Simulation summary

Compound; Space group; Case; Theory; ΔHf [eV atom⁻¹]
Li₃Co₄O₈; P3̄m1; -; DFT (r2SCAN); -1.6
CoMo₂N₃; P3̄1m; -; DFT (r2SCAN); -0.4
CaLu₂HfO₆; R3; -; DFT (r2SCAN); -3.7
InZrS₂; P6₃/mmc; -; DFT (r2SCAN); -1.3
CsPb₂ScO₆; C2/m; -; r2SCAN+rVV10; -1.8
Mn2Mo2O9; R-3; -; r2SCAN+U; -1.9
LaRh₃Ge₂; Cccm; ISPIN = 1; DFT (r2SCAN); -0.9
CH₃NH₃GeCl₃ perovskite; R3m; -; DFT (r2SCAN); -0.6
AlB₃O₆; I2₁2₁2₁; -; DFT-PBE; -2.5
La₃Ir₄Si₃; Cmcm; -; DFT-PBE; -0.9
CaAuPb; F4̄3m; -; DFT (r2SCAN); -0.7
CaTiFe₄P₄; Amm2; -; r2SCAN+rVV10; -0.6
Zr2CoSi2; C2/m; -; DFT (r2SCAN); -0.9
EuSiF₆; P4₂/mcm; -; r2SCAN+rVV10; -3.8
ordered BaMg₀.₅Cd₁.₅Sb₂; P3m1; -; DFT-PBE; -0.6
Ta₃Ni₃B₂P; P6̄2m; -; DFT-PBE; -0.6